Calculated properties

## Ca2Pd2Au3 (C2/m), (001) surface, 12.8 Å film
HISS results
E$_{vac}$ − E$_F$: 4.32 eV

## CoPS (Pmn21), (100) surface, 13.4 Å film
SCAN+rVV10 results
E$_{vac}$ − E$_F$: 5.11 eV

## CoPt$_5$, (110) film, about 8 Å thick ({100} on the underlying cubic axes), with Ni for the outermost Co
DFT (LDA) results
E$_{vac}$ − E$_F$: 5.63 eV

## hexagonal Ca$_3$Au$_2$AgIn$_3$(10$\bar{1}$0) surface (P$\bar{6}$2m), 13.7 Å film
DFT (r2SCAN) results
E$_{vac}$ − E$_F$: 3.15 eV

## tetragonal FePt$_5$(101) surface (P4/mmm), 8.0 Å film
DFT (LDA) results
E$_{vac}$ − E$_F$: 5.56 eV

## trigonal Mg$_2$ScPd$_2$(0001) surface (P$\bar{3}$m1), 11.0 Å film
HISS results
E$_{vac}$ − E$_F$: 3.38 eV

## tetragonal AuAl(110) surface (P4/nmm), 10.0 Å film
DFT (r2SCAN) results
E$_{vac}$ − E$_F$: 4.53 eV

## orthorhombic MnB$_4$(010) surface (Pnnm), 16.0 Å film
hybrid DFT (HSE06) results
remark: doubtful
E$_{vac}$ − E$_F$: 5.78 eV

## tetragonal BaAuIn$_2$Ge(100) surface (I4mm), 7.0 Å film
DFT (PBEsol) results
E$_{vac}$ − E$_F$: 3.70 eV

## hexagonal La$_2$RuCo$_3$(10$\bar{1}$0) surface (P6$_3$/mmc), 4.4 Å film
hybrid DFT (HSE06) results
remark: doubtful
E$_{vac}$ − E$_F$: 2.30 eV

## tetragonal PtCuGa$_4$(101) surface (P4/mmm), 6.7 Å film
DFT (PBEsol) results
remark: doubtful
E$_{vac}$ − E$_F$: 4.33 eV

## Zr2AlSi2, (100) film, about 8 Å thick (on the ordered crystal's own axes), with Ga for the outermost Al
hybrid DFT (HSE06) results
E$_{vac}$ − E$_F$: 4.15 eV

## tetragonal ZrPdAg(110) surface (I4mm), 12.3 Å film
DFT (r2SCAN) results
E$_{vac}$ − E$_F$: 4.25 eV

## orthorhombic ScIrGa(001) surface (Pnma), 15.0 Å film
rMS-RPBEl results
E$_{vac}$ − E$_F$: 4.33 eV

## Te (Pm-3m), (001) surface, 9.7 Å film
DFT (r2SCAN) results
remark: doubtful
E$_{vac}$ − E$_F$: 4.47 eV
measured: Te (P3121): work function = 4.73 eV (approximate, photoelectric threshold)

## monoclinic Sn$_2$Si$_5$C(010) surface (Cm), 7.7 Å film
DFT (PBEsol) results
E$_{vac}$ − E$_F$: 4.74 eV

## YScCu, (110) film, about 12 Å thick (on the ordered crystal's own axes), with Pd for the outermost Cu
hybrid DFT (HSE06) results
E$_{vac}$ − E$_F$: 3.19 eV

## TiSn4Se10, neutral Se vacancy (site 5 of 5) in a sheet, 30-atom cell
DFT (PBEsol) results
E$_{vac}$ − E$_F$: 5.13 eV

## SrCuZnGe2, (100) film, about 9 Å thick (on the ordered crystal's own axes), with Ag for the outermost Zn
hybrid DFT (HSE06) results
E$_{vac}$ − E$_F$: 3.80 eV

## tetragonal Ta$_2$NbGa$_2$(100) surface (P4/mbm), 13.7 Å film
WC results
E$_{vac}$ − E$_F$: 4.14 eV

## tetragonal RuSn$_2$(100) surface (I4/mcm), 15.9 Å film
MS-B86bl results
E$_{vac}$ − E$_F$: 4.20 eV

## tetragonal Ni$_4$Al(001) surface (I4/m), 3.5 Å film
hybrid DFT (HSE06) results
E$_{vac}$ − E$_F$: 4.75 eV

## tetragonal Mg$_8$Bi(101) surface (I4/mmm), 12.1 Å film
r2SCAN+D3(BJ) results
E$_{vac}$ − E$_F$: 3.56 eV

## orthorhombic SrPtGa$_3$(100) surface (Cmcm), 6.3 Å film
DFT (PBEsol) results
E$_{vac}$ − E$_F$: 4.03 eV